First-principles data

- MnPd (#123), under biaxial strain of +3% in the (001) plane, other dimensions fixed: LDA (remark: not the ground state) computed band gap E_g 0.00 eV